Computed values

## rhombohedral TiPS3 (No. 148), 2D form, 2-layer-thick film
optB86b-vdW results
remark: doubtful: it includes the strain energy of another functional's geometry
cleavage energy: 0.4 J/m2

## rhombohedral Mo3Se4 (No. 166), 2D form, 1 monolayer
PBE+D3(BJ) results
cleavage energy: 0.6 J/m2

## 4H-SnS2 (P63mc), sheet, 3 layers
CHGNet 0.3.0+D3(BJ) (machine-learned potential) results
cleavage energy: 0.4 J/m2

## rhombohedral WSSe (No. 160), 2D form, 4-layer-thick film
PET-MAD-S 1.6+D3(BJ) (machine-learned potential) results
cleavage energy: 0.5 J/m2

## SnSSe (Cm), sheet, 1 layer
PET-MAD-S 1.6+D3(BJ) (machine-learned potential) results
cleavage energy: 0.3 J/m2

## Ni2SeTe (R3m), sheet, 3 layers
PBE+D3(BJ) results
cleavage energy: 0.8 J/m2

## monoclinic Nb2SnS6 (No. 12), 2D form, 1 monolayer
PBE+D3(BJ) results
cleavage energy: 0.5 J/m2

## monoclinic ordered Hf0.6Zr0.4S1.8Se0.2 (No. 8), 2D form, 1 monolayer
PET-OMat-S+D3(BJ) (machine-learned potential) results
cleavage energy: 0.4 J/m2

## gamma-gallium selenide (No. 160), 2D form, 3-layer-thick film
PET-OMAD-S+D3(BJ) (machine-learned potential) results
cleavage energy: 0.5 J/m2

## monoclinic ordered GaTe0.5Se0.5 (No. 8), 2D form, 3-layer-thick film
PBE+D3(BJ) results
cleavage energy: 0.3 J/m2

## β-gallium telluride, 2D form, 1 monolayer
PBE+D3(BJ) results
cleavage energy: 0.3 J/m2

## monoclinic ordered BiSbTe2.5Se0.5 (No. 8), 2D form, 2-layer-thick film
PET-MAD-S 1.6+D3(BJ) (machine-learned potential) results
cleavage energy: 0.4 J/m2

## InGaSeTe (P3m1), sheet, 3 layers
PBE+D3(BJ) results
cleavage energy: 0.4 J/m2

## orthorhombic Nb2NiS5 (No. 63), 2D form, 1 monolayer
PBE+D3(BJ) results
cleavage energy: 0.5 J/m2

## hexagonal MoSSe (No. 186), 2D form, 4-layer-thick film
PET-OMAD-S+D3(BJ) (machine-learned potential) results
cleavage energy: 0.9 J/m2

## rhombohedral BiI3 (R-3), sheet, 2 layers
PBE+D3(BJ) results
cleavage energy: 0.2 J/m2

## rhombohedral carbon (No. 166), 2D form, 3-layer-thick film
LDA results
cleavage energy: 0.1 J/m2

## HfZrO4 (C2/m), sheet, 1 layer
PBE+D3(BJ) results
cleavage energy: 0.3 J/m2

## rhombohedral ReSTe (No. 160), 2D form, 1 monolayer
r2SCAN+rVV10+SOC results
cleavage energy: 0.4 J/m2

## BiSb3Se4Te2 (Pm), sheet, 2 layers
PBE+D3(BJ) results
cleavage energy: 0.4 J/m2

## rhombohedral scandium chloride (No. 148), 2D form, 4-layer-thick film
LDA results
cleavage energy: 0.2 J/m2

## monoclinic molybdenum diselenide (No. 11), 2D form, 2-layer-thick film
PBE+D3(BJ) results
cleavage energy: 0.5 J/m2

## monoclinic BiScSb2Se3Te3 (No. 6), 2D form, 1 monolayer
PBE+D3(BJ) results
cleavage energy: 0.4 J/m2

## rhombohedral copper gallium oxide (No. 160), 2D form, 2-layer-thick film
rev-vdW-DF2 results
remark: doubtful
cleavage energy: 0.3 J/m2

## rhombohedral BiSbSeTe2 (No. 160), 2D form, 2-layer-thick film
PBE+D3(BJ) results
cleavage energy: 0.4 J/m2

## 3R-molybdenum disulfide (No. 160), 2D form, 2-layer-thick film
MACE-MPA-0+D3(BJ) (machine-learned potential) results
cleavage energy: 0.6 J/m2

## GaS (P-6m2), sheet, 1 layer
LDA results
cleavage energy: 0.1 J/m2

## tetragonal gold(I) iodide (No. 138), 2D form, 1 monolayer
PET-OMAD-S+D3(BJ) (machine-learned potential) results
cleavage energy: 0.6 J/m2

## monoclinic antimony trisulfide (No. 12), 2D form, 2-layer-thick film
PET-OMat-S+D3(BJ) (machine-learned potential) results
cleavage energy: 0.3 J/m2

## monoclinic Bi2YSbS6 (No. 8), 2D form, 2-layer-thick film
PBE+D3(BJ) results
cleavage energy: 0.3 J/m2

## monoclinic ordered BiSbS1.5Te1.5 (No. 8), 2D form, 2-layer-thick film
PBE+D3(BJ) results
cleavage energy: 0.4 J/m2

## orthorhombic vanadium(III) oxychloride (No. 59), 2D form, 2-layer-thick film
r2SCAN+D3(BJ) results
cleavage energy: 0.3 J/m2